First-principles data

TaRbF6 (Fm-3m) by r²SCAN => electronic permittivity 1.66, lowest optical vibration at Γ 14 cm⁻¹, highest vibration at Γ, with the longitudinal shift 693 cm⁻¹
CaSr2F6 (Immm) by r²SCAN => electronic permittivity 2.17, lowest optical vibration at Γ 117 cm⁻¹, highest vibration at Γ, with the longitudinal shift 421 cm⁻¹
scheelite-type WPbO4 (I41/a) by r²SCAN => electronic permittivity 4.57, lowest optical vibration at Γ 59 cm⁻¹, highest vibration at Γ, with the longitudinal shift 918 cm⁻¹ [experimental value: electronic permittivity 4.3 (single crystal, in the basal plane, 293 K, infrared reflectivity oscillator fit)]
SCl4 (P-1) by r²SCAN => electronic permittivity 3.70
Li6MgMoO6F2 (Fm-3m) by r²SCAN => electronic permittivity 3.58, lowest optical vibration at Γ 214 cm⁻¹, highest vibration at Γ, with the longitudinal shift 791 cm⁻¹